Computed values

At the r2SCAN+rVV10 level, V2Mn3Al in P4/mmm (remark: doubtful) shows a net magnetic moment of 0.72 μB/atom. According to WC, Eu<sub>2</sub>Cu<sub>2</sub>SiGe in P-6m2, hexagonal has a net magnetic moment of 2.19 μB/atom. According to PBEsol+U, GdRu<sub>2</sub> in Fd-3m, cubic (remark: not the ground state) has a net magnetic moment of 0.00 μB/atom. Measurements on GdRu2 (MgZn2 type, P63/mmc) find a saturation moment per atom of 2.1 μB (0 K). At the rSCAN level, MnGa<sub>4</sub> in Im-3m, cubic (at 2 GPa) shows a net magnetic moment of 0.00 μB/atom. According to BEEF-vdW, Ba<sub>2</sub>V<sub>3</sub>O<sub>9</sub> in P2<sub>1</sub>, monoclinic has a net magnetic moment of 0.07 μB/atom. At the DFT (LDA) level, BaCoSiO<sub>6</sub> in P312, trigonal (remark: not the ground state) shows a net magnetic moment of 0.21 μB/atom. According to hybrid DFT (HSE06), MgCeSn in I4/mmm, tetragonal (+3% biaxial strain in the (100) plane) has a net magnetic moment of 0.39 μB/atom. At the AM05 level, Fe6ZnGe in P4/mmm (+1.6% biaxial strain in the (001) plane) shows a net magnetic moment of 1.76 μB/atom. At the vdW-DF-C09 level, LiRuF<sub>6</sub> in P312, trigonal (+3% biaxial strain in the (11-20) plane) shows a net magnetic moment of 0.38 μB/atom. According to PBEsol+SOC, NdCu2Ge2 in I4/mmm has a net magnetic moment of 0.65 μB/atom. According to hybrid DFT (HSE06), iron diantimonide in I4/mcm, tetragonal has a net magnetic moment of 1.00 μB/atom. According to r2SCAN+rVV10, Co4PtNi in P6/mmm (at 12 GPa) has a net magnetic moment of 1.48 μB/atom. At the LDA+U level, NaFeSe<sub>3</sub> in R-3, rhombohedral shows a net magnetic moment of 0.00 μB/atom. At the optB86b-vdW level, SrPdMnGe<sub>2</sub> in F222, orthorhombic shows a net magnetic moment of 0.61 μB/atom. According to r2SCAN+D3(BJ), VZrPtS<sub>6</sub> in P3m1, trigonal (on the lattice of HfZrPtS6) has a net magnetic moment of 0.11 μB/atom. At the hybrid DFT (HSE06) level, RbCrS2 in R3m (-2% biaxial strain in the (10-10) plane) shows a net magnetic moment of 0.75 μB/atom. At the DFT (LDA) level, ZrVI<sub>6</sub> in P-31m, trigonal (at 2 GPa) (remark: not the ground state) shows a net magnetic moment of 0.31 μB/atom. At the rVV10 level, VTe2 in P-6m2 (+2% biaxial strain in the (0001) plane, other dimensions held) shows a net magnetic moment of 0.33 μB/atom. According to BLYP, MnCo<sub>2</sub>Zn<sub>4</sub> in R-3m, rhombohedral has a net magnetic moment of 0.61 μB/atom. According to DFT (LDA), TaWV<sub>2</sub>S<sub>8</sub> in Pmm2, orthorhombic (+2.4% biaxial strain in the (010) plane, other dimensions held) has a net magnetic moment of 0.01 μB/atom. According to N12, V<sub>2</sub>MoS<sub>5</sub>Te in P3m1, trigonal has a net magnetic moment of 0.16 μB/atom. According to DFT (LDA), Zr<sub>2</sub>VFe<sub>3</sub> in R-3m, rhombohedral (remark: doubtful: it relaxed to a cell whose proportions differ from the given one's by over 8%) has a net magnetic moment of 0.18 μB/atom. At the DFT (r2SCAN) level, VPbO<sub>2</sub> in R-3m, rhombohedral (-1% uniaxial strain along [11-20]) shows a net magnetic moment of 0.45 μB/atom. According to rev-vdW-DF2, MnHfF6 in R-3 has a net magnetic moment of 0.62 μB/atom.